Calculated properties

SevenNet-l3i5 (machine-learned potential) predicts that Zn at the Co position in CoSi2Zr6 in P31m (1 out of 6) has a substitution energy of 0.93 eV.
DFT-r2SCAN gives ordered Ta0.25Nb0.75Cr2 in P-4m2 a density of states within about 0.4 eV of the Fermi level of 1.013 states/eV per atom and an energy of mixing from TaCr2 and NbCr2 in the Fd-3m structure of -0.253 meV/atom.
r2SCAN+rVV10 gives VW8 (100) in I4/mmm (14.1 Å thick film) a work function of 4.31 eV.
vdW-DF3-opt2 gives FLaPRh in P4/nmm a density of states within about 0.4 eV of the Fermi level of 0.494 states/eV per atom.
DFT-r2SCAN gives HfN5NbZr3 in I4mm a lattice constant a of 3.202 Å and a lattice constant c of 22.83 Å.
DFT-PBEsol gives rhodium(III) oxide (100) in Pbcn (10.8 Å thick film) a surface energy of 1.53 J/m².
DFT-r2SCAN gives Al8CuIrNi4Pt2 in C2/m a formation energy of -0.75 eV per atom.
r2SCAN+D3(BJ) predicts that I2PdSe6 in P-1 has a volume of 28.8 Å³ per atom.